crystal; system; theory; remark; ⁷¹Ga quadrupolar coupling constant C_Q [MHz]; quadrupole asymmetry parameter η
a-InGaZnO₄ at a low density of 4.75 g/cm³; Ga atom (bonded to 4 O at 1.81 to 1.90 Å), pristine structure from quench run 7; r2SCAN; "such values missed their lab check; a learned potential made the glass"; 26.7; 0.40